First-principles data

Task: estimate the r2SCAN result for SrPdCuSb2 (space group P4/nmm).
Answer: volume 22.9 Å³/atom

Q: What does r2SCAN+U give for Mg14CrVO16 (space group Pmmm)?
A: The largest spin moment within a sphere is 3.14 μB.

Task: estimate the r2SCAN result for VCrB4 (space group P6/mmm).
Answer: permittivity at 633 nm (ε1) -4.8 and permittivity at 633 nm (ε2) 22

As measured, AlSiO3(OH) (P21/c) has a density of 3.84 g/cm³ (phase Egg).
Q: What does r2SCAN give for phase Egg (AlSiO3(OH))?
A: The energy above hull is 63 meV/atom, the cohesive energy is 5.80 eV/atom and the density is 3.70 g/cm³.